Calculated properties

orthorhombic lithium iron arsenide (LiFeAs) (#62); PBE; maximum local magnetic moment: 1.93 μ_B; μ_0M: 0.00 T; Fermi-level spin polarization magnitude: 0.0 %; energy advantage of parallel spin alignment over the best alternative arrangement: -73 meV per magnetic atom
Sc2Be15Zn2 (R-3m); PBE; formation energy from the elements: -0.14 eV per atom
cubic PbDy3C (#221); r²SCAN+rVV10; volume: 23.2 Å^3/atom
hexagonal actinium fluoride (AcF3) (#176); r2SCAN; shear modulus: 18 GPa; Young's modulus E: 49 GPa
orthorhombic SiNBr (#29), (010)-oriented surface; r²SCAN+D4; E_surf: 0.10 J/m^2
monoclinic TaZnMgN3 (#12); HSE06; formation energy from the elements: -0.80 eV per atom
rhombohedral bismuth zinc titanate (Bi2ZnTiO6) (#146); HSE06; theoretical E_gap: 4.19 eV
monoclinic CrLaO4Cl (#12); G0W0@HSE06; min. E_g^dir (G0W0, HSE06 start): 4.76 eV; difference between the lowest direct and fundamental band gaps (E_dir − E_g) from G₀W₀ on top of HSE06: 0.37 eV